Compound & Symmetry & Theory & Remark & Largest site-resolved magnetic moment [μB] & Magnetic polarization J [T] & Unsigned degree of spin polarisation at E$_{F}$ [%] & Energetic preference for ferromagnetism over the lowest-lying alternative ordering [meV per magnetic atom] \\
\hline
bismuth tungsten telluride (Bi$_{2}$WTe$_{5}$) & R$\bar{3}$m, rhombohedral & r²SCAN+rVV10 & the magnetic order is undecided & 1.88 & 0.10 & 65 & 0.0 \\